DFT results

## CH₃OH* → CH₃O* + H* on Mo(110) precovered with 10.7 F/nm², 1.12 nm² cell
rev-vdW-DF2 results
remark: the layer has a lower arrangement that the search missed; the barrier may be too high, as the path starts above the reactants' lowest state; counts from the reactant's rearranged layer; the top may be too high, as its layer is in a higher form than the reactant's
r(O···H) of the scissile bond in the transition structure: 1.22 angstrom
transition-state imaginary-mode wavenumber with immobile slab atoms, sign dropped: 1241 cm^-1
net adsorbate charge at the transition state from Bader analysis: -0.26 e
zero-point vibrational energy correction to the forward reaction barrier: -0.20 eV

## CH₃CH(CH₃)OH* dissociation to CH₃CH(CH₃)O* + H* at the (0001) surface of ruthenium
rev-vdW-DF2 results
r(O···H) of the scissile bond in the transition structure: 1.43 angstrom
transition-state imaginary-mode wavenumber with immobile slab atoms, sign dropped: 1180 cm^-1
net adsorbate charge at the transition state from Bader analysis: -0.32 e
zero-point vibrational energy correction to the forward reaction barrier: -0.25 eV

## reaction Hhfac* → hfac* + H* on Rh(211), Hhfac: hexafluoroacetylacetone (enol), hfac: hexafluoroacetylacetonate
rev-vdW-DF2 results
r(O···H) of the scissile bond in the transition structure: 1.45 angstrom
transition-state imaginary-mode wavenumber with immobile slab atoms, sign dropped: 975 cm^-1
net adsorbate charge at the transition state from Bader analysis: -0.88 e
zero-point vibrational energy correction to the forward reaction barrier: -0.22 eV

## the reaction acac* + CH3CH2OH* → Hacac* + CH3CH2O* on Ir(111), Hacac: acetylacetone (enol), acac: acetylacetonate
rev-vdW-DF2 results
remark: the saddle is only one stage's, and another may be higher; DFT didn't follow the whole path
r(O···H) of the scissile bond in the transition structure: 1.17 angstrom
O-H separation at the saddle point for the nascent bond: 1.23 angstrom
transition-state imaginary-mode wavenumber with immobile slab atoms, sign dropped: 409 cm^-1
net adsorbate charge at the transition state from Bader analysis: -0.63 e
zero-point vibrational energy correction to the forward reaction barrier: -0.09 eV

## dehydrogenation of Hacac* to acac* and H* over Pt(111), Hacac: acetylacetone (enol), acac: acetylacetonate
rev-vdW-DF2 results
r(O···H) of the scissile bond in the transition structure: 1.31 angstrom
transition-state imaginary-mode wavenumber with immobile slab atoms, sign dropped: 686 cm^-1
net adsorbate charge at the transition state from Bader analysis: 0.16 e
zero-point vibrational energy correction to the forward reaction barrier: -0.19 eV